{"formula": "gaseous AlCpCl2", "case": "name: dichloro(cyclopentadienyl)aluminium", "xc": "G0W0@ωB97X-D3(BJ)//ωB97X-D3(BJ)", "remark": "not checked against measurements", "binding energy of the occupied level numbered 14 from the HOMO, degenerate sets counted once [eV]": 23.6, "binding energy of the occupied level numbered 15 from the HOMO, degenerate sets counted once [eV]": 24.1, "binding energy of the occupied level numbered 16 from the HOMO, degenerate sets counted once [eV]": 24.5, "binding energy of the occupied level numbered 17 from the HOMO, degenerate sets counted once [eV]": 28.4}
{"formula": "perovskite BaZrO3 with 2 Nd for Ba and 1 Ba vacancy in 8 formula units", "case": "lowest arrangement found, stress-free, space group Pmm2, pseudocubic axes a ≤ b ≤ c, single domain at 0 K and fixed strain", "xc": "DFT (LDA)", "remark": "not checked against measurements; the cell is polar, so this may be a frozen ferroelectric's response", "effective k value along c over ±1 MV/cm": 40.4, "P_ind along c (E = 1 MV/cm) [μC/cm²]": 3.49, "stored energy density at 1 MV/cm along the c axis [J/cm³]": 1.74}
{"formula": "substitutionally Nb-doped MgZnO2 (Pmc21), Nb_Mg on 3.12% of the Mg sites, 6.6×10²⁰ cm⁻³", "case": "ordered alloy phase, periodic dopants in the neutral charge state, lattice vectors of the r2SCAN-relaxed undoped host", "xc": "DFT-r2SCAN", "remark": "not checked against measurements", "mean linear strain ε_lin if the fixed-cell constraint were released [%]": 0.209, "fractional change in lattice parameter a upon cell relaxation [%]": 0.424, "relaxed-cell strain along b [%]": 0.349, "relative c-axis expansion expected on cell optimization [%]": -0.145, "relative change in lattice parameter per unit dopant concentration [Å^3]": 3.16, "computed ΔE_g from dopant-induced strain only [eV]": -0.012}
{"formula": "amorphous In-Ga-Zn oxide (In:Ga:Zn = 3:2:1)", "case": "In atom (bonded to 5 O; to 6 O without the defect; 2.28 Å from the defect) at an O vacancy (charge +2; the missing O was bonded to 3 In; nearest metals In at 2.0 Å, In at 2.3 Å, In at 2.4 Å, Ga at 3.1 Å and Ga at 3.4 Å)", "xc": "LAK on r2SCAN geometries", "remark": "such values missed their lab check, which had only other elements; a learned potential made the glass", "¹¹⁵In quadrupole coupling C_Q (eQV_zz/h) [MHz]": -188}
{"formula": "Rh (rhodium metal)", "sg": "#225", "case": "K dissolved", "xc": "optB86b-vdW on r2SCAN geometries", "remark": "the same calculation in r2SCAN missed its lab check on differences between solutes", "Q_vac (equilibrium, from the most stable site) [eV]": 3.10}
{"formula": "ferroelectric o-phase (Pca21) Hf0.5Zr0.5O2 (001) layer between two grounded N-terminated TiN (111) contacts", "case": "8 cation planes thick, ordered alloy, rock-salt TiN strained to fit the film, abrupt single-domain model, polarization counted from cubic fluorite, with 1 O removed for each outermost cation at its top interface, polarized toward the top interface", "xc": "r2SCAN+rVV10", "remark": "not checked against measurements; an electrode reconstructed", "electric field in the film perpendicular to the interfaces (positive in the polarisation direction) [MV/cm]": -5.0}
{"formula": "N2H4 adsorbed on the Ir(111) surface precovered with 2.9 × 10^14 CH2CHCH2/cm²", "case": "1.03 nm² surface supercell", "xc": "rev-vdW-DF2", "q_ads (Bader) [e]": 0.21, "adsorption-induced work function change [eV]": 0.11, "wavenumber of the stiffest harmonic adsorbate mode [cm⁻¹]": 3385}
{"formula": "amorphous InGaZnO_x (In/Ga/Zn molar ratio 3/1/2)", "case": "H on metal at an O vacancy holding two H (charge +2)", "xc": "LAK on r2SCAN geometries", "remark": "such values missed their lab check, which had only other elements; a learned potential made the glass; some sites include a lasting rearrangement of the glass", "average absolute value of C_Q(²H) across 7 sites [MHz]": 0.049, "lowest absolute value of C_Q(²H) across 7 sites [MHz]": 0.029, "maximum magnitude of the ²H quadrupolar coupling constant C_Q over 7 sites [MHz]": 0.072, "1σ dispersion in the magnitude of C_Q (e²qQ/h) for ²H over 7 sites [MHz]": 0.016}
{"formula": "Ge(100)-(2×1):H with one H per dimer atom", "case": "etch step (*Ge)2(*GeH)GeBr + HF(g) → (*Ge)2GeBrF + *GeH2 (HF breaking the Ge-Ge dimer bond), 1.28 nm² supercell", "xc": "rev-vdW-DF2//r2SCAN+rVV10", "remark": "r2SCAN+rVV10 missed its lab check on barriers", "activation energy E_a with respect to the adsorbed reactant state [eV]": 1.40, "transition state energy E_TS referenced to the free reactants [eV]": 1.07, "backward barrier [eV]": 1.37}
{"formula": "4H-SiC", "sg": "P63mc", "case": "Sc on Si's site next to Si on C's site, 4H polytype, charge 0, spin 1/2, on the quasi-cubic site of C and the quasi-cubic site of Si, about C3v symmetry, nucleus: Si with 4 C at 1.90 Å, 3.22 Å from the atom with the most spin", "xc": "DD-PBE0 on HSE06 geometries", "Voronoi atomic spin population ρ [electrons]": 0.004}
{"formula": "quartz (silicon dioxide)", "sg": "#154", "case": "nearest-neighbor N_O–Zr_Si pair, charge +1, atom: O with 1 N at 1.47 Å, 1 Si at 1.67 Å and 1 Zr at 2.66 Å, 1.4 Å from the defect", "xc": "HSE06 ΔSCF on r2SCAN geometries", "remark": "such values missed their lab check", "O 1s core-level shift relative to the perfect crystal [eV]": 1.17}
{"formula": "reaction EtCpH* → (EtCp)* + H* on Al-terminated NiAl(100)", "case": "EtCpH: 1-ethylcyclopentadiene", "xc": "harmonic transition-state theory on rev-vdW-DF2", "remark": "this method missed its lab check on barriers", "200 °C forward rate constant, log10(k/s⁻¹)": 4.4, "300 °C forward rate constant, log10(k/s⁻¹)": 6.1, "400 °C forward rate constant, log10(k/s⁻¹)": 7.3, "log10 of the reverse reaction rate per site in s⁻¹ at unit coverages and 300 °C": 2.2, "log10 of the reactive sticking coefficient at 300 °C": 0.0}
{"formula": "the transition state of the gas-phase ligand exchange MoOCl3 + Zn(C2H5)2 → MoO(C2H5)Cl2 + Zn(C2H5)Cl", "case": "doublet path", "xc": "ωB97X-D3(BJ)", "Mo···Cl separation in the bond undergoing cleavage [angstrom]": 2.25, "Mo-Cl Mayer bond order (breaking bond)": 1.06, "Zn···C separation in the bond undergoing cleavage [angstrom]": 1.97, "Zn-C Mayer bond order (breaking bond)": 0.96, "distance between the Mo and C atoms of the bond being made [angstrom]": 3.72, "Mayer's bond order for the nascent molybdenum-carbon bond": 0.00}
{"formula": "amorphous Si3N4 bearing 4.3 NH2 groups and 4.3 NH groups per square nanometer", "case": "C atom (in C11H20O2; bonded to 3 H and C; one of 6 alike) of reacted 2,2,6,6-tetramethyl-3,5-heptanedione (enol) (inserted into a surface Si-N bond), adsorbed at a surface density of 0.43 × 10¹⁴ per cm²", "xc": "r2SCAN on r2SCAN+rVV10 geometries", "remark": "one small patch, and a learned potential made the glass; the surface is metastable, as it has a lower form; other products may be lower", "ground-state q_Bader(C) [e]": -0.01, "Bader charge of C with the core hole (hole charge included) [e]": -1.11, "core-hole-induced increase in the adsorbate's Bader electron count (overestimates CT)": 0.13, "difference between the highest and lowest initial-state C 1s shifts of like atoms [eV]": 0.41}
{"formula": "amorphous InGaZnO_x (In/Ga/Zn molar ratio 1/2/1)", "case": "Zn atom (bonded to 4 O; 2.90 Å from the defect) at interstitial H (charge -1; as H on metal; nearest metals Ga at 1.6 Å, Zn at 2.6 Å, Ga at 2.8 Å, Zn at 2.9 Å and In at 3.0 Å)", "xc": "DFT-r2SCAN", "remark": "not checked against measurements; a learned potential made the glass; usually not the lowest form at this charge; includes a lasting rearrangement of the glass; without the cell's charged background, about 0.2 eV higher per unit of positive charge; with the core hole its sign may differ", "initial-state contribution to the Zn 1s binding energy shift from the average over Zn atoms in the defect-free film [eV]": -0.19, "defect-induced initial-state shift in the Zn 1s binding energy of the same atom [eV]": 0.07}
{"formula": "monoclinic zirconium dioxide", "case": "point defect Ir_Zr, charge 0, spin 1/2, about C1 symmetry, nucleus: Zr with 7 O at 2.06 to 2.32 Å, 3.36 Å from the atom with the most spin", "xc": "DD-PBE0 on HSE06 geometries", "remark": "not checked against measurements", "quadrupolar coupling constant of ⁹¹Zr [MHz]": -25.0}